When a (001)-oriented surface of TiNb₅C₅ (No. 12) (NbC-terminated, with NbC and TiC beneath and, on the other side, Nb-terminated, with NbC beneath) is calculated with r²SCAN, the mean surface energy is 2.68 J/m² and the mean tensile surface stress averaged over directions is 1.6 N/m.

When a (100)-oriented surface of Sr₈RhSi₂O₁₄ (No. 5) (O-terminated, with O and Sr beneath) is calculated with r²SCAN, the moment within spheres of topmost atoms (Rh) is 0.53 μB.

We ran r²SCAN with HSE06 band edges on a Cu vacancy in Cu₃VTe₃S (No. 160) and found that its transition level above valence band (0/-1) is 0.06 eV and its transition level below conduction band (0/-1) is 0.99 eV.

We ran r²SCAN+rVV10 on Pb₅Sb₂S₈ (No. 164) and found that its energy above hull is 51 meV/atom, its cohesive energy is 3.56 eV/atom, its density is 6.67 g/cm³ and its formation energy with spin-orbit coupling is -0.431 eV/atom. When Pb5Sb2S8 (geocronite, P21/m) is measured, the density is 6.4 g/cm³.